First-principles data

Within MACE-MPA-0 (machine-learned potential), Co2NiPt2CuAl6 in Pmm2 (uniaxial [001] strain of +0.8%) is found to have a volume of 13.0 A^3/atom.
Within PET-OMat-S (machine-learned potential), Hf2InC MAX phase in P63/mmc is found to have a volume of 17.8 A^3/atom.